Computed values

With PBE, we obtain for PdNiZn2 in P4/mmm a volume of 13 Å³/atom.

With MACE-MPA-0+D3(BJ) (machine-learned potential), we obtain for Sr2HfPbO6 in Fm-3m a volume of 15 Å³/atom.

With r2SCAN, we obtain for Sr2AlNbO6 (strontium aluminum niobate) in P4/mmm a volume of 12 Å³/atom.

With r2SCAN, we obtain for Ge2BiSb3Te8 in Cm (at 2 GPa) a volume of 30 Å³/atom.

Calculations on AuSn2Bi2 in C222 with SevenNet-l3i5 (machine-learned potential) yield a volume of 28 Å³/atom.

Calculations on K4SnS4 in P-43m with PBE yield a volume of 32 Å³/atom.

With PBEsol, we obtain for BaMg2P2 in P-3m1 (+0.75% biaxial strain in the (0001) plane) a volume of 25 Å³/atom.

Calculations on Gd4Ni3Al16 in P4/mmm with PBE+U yield a volume of 18 Å³/atom.